Simulation summary

r²SCAN predicts that yttrium dioxymonocyanamide (Y2O2(CN2)) [P6_3/mmc, no. 194] has a highest polar LO phonon frequency of 2229 cm⁻¹.